Compound & Space group & System & Functional & Remark & Mean electron effective mass [m_e] \\
\hline
Cu$_2$ScYO$_4$ & P$\bar{3}$m1 & - & PBEsol & - & 0.87 \\
CoScCs$_2$Br$_6$ & P$\bar{3}$m1 & - & LDA & - & 0.67 \\
InScTe$_3$ & Cmc2$_1$ & - & HLE17 & - & 0.56 \\
BeCu2Br4 & I-42m & - & r2SCAN+SOC & - & 0.29 \\
Sr2La2CoTe2O12 & R-3 & - & r2SCAN & - & 5.67 \\
CaB$_2$F$_8$ & C2/m & - & rev-vdW-DF2 & - & 0.79 \\
Bi$_2$Ba$_5$O$_2$ & C2/m & - & HISS & - & 0.67 \\
In2S3 & Cm & sheet, 3 layers & r2SCAN+D3(BJ) & doubtful & 0.43 \\
ordered Sn$_{0.125}$Ge$_{0.875}$Se & Cm & - & r2SCAN+rVV10 & - & 0.24 \\
PtTeCl2 & P-1 & - & r2SCAN+rVV10 & - & 0.58 \\
Bi$_4$Ca$_4$O$_8$IBr$_2$Cl & P1 & - & PBEsol & - & 0.66 \\
HgCd$_4$S$_4$Se & Imm2 & - & PBEsol & - & 0.06 \\